Computed values

hexagonal Mo₂N₃W (space group P6̄m2, hexagonal), under biaxial strain of -1% in the (112̄0) plane
functional: r2SCAN
density of states within about 0.4 eV of the Fermi level: 0.436 states/eV per atom
energy relative to the unstrained cell: 5.088 meV/atom
mean in-plane stress, positive in tension: -8.066 GPa